Task: estimate the TPSS result for ReO3-type O$_3$W.
Answer: calculated band gap 0.71 eV
In the lab, O3W (phase not stated) shows a band gap of 2.7 eV (indirect, approximate).

Task: estimate the HSE06@PBE result for hexagonal BrCl$_2$Cs$_3$ (space group P$\bar{6}$m2) (ε_[0001] = -0.8%, uniaxial).
Answer: calculated smallest direct gap 5.737 eV

Task: estimate the hybrid DFT (HSE06) result for monoclinic rubidium ruthenium oxide (RbRuO$_3$) (space group P2$_1$/c) (using the KRuO$_3$ cell parameters) (remark: doubtful).
Answer: net moment 0.20 μB per atom

Q: What does DFT-PBEsol give for ZrSc5Ru8In2 (space group P2/m)?
A: The volume is 16.1 Å³ per atom.